{"formula": "CoAg3Ti3Al", "sg": "C222", "xc": "PBEsol", "mean distance from Ti to its 12 nearest neighbours [Å]": 2.804}
{"formula": "HfTiAu2", "sg": "C2/m", "xc": "r²SCAN", "mean distance from Ti to its 12 nearest neighbours [Å]": 2.956, "mean distance from Hf to its 12 nearest neighbours [Å]": 2.982}